Calculated properties

C49-titanium disilicide, (100) face, 8.9 Å film; WC (remark: doubtful: it includes the strain energy of another functional's geometry); surface energy γ: 2.20 J/m^2
Al2 Ga1 In2 P5 (Cm, monoclinic), neutral point defect In_Al (site 1 of 2), 30-atom cell, from the pure elements; vdW-DF-cx (remark: doubtful: it includes the strain energy of another functional's geometry); formation enthalpy: 0.87 eV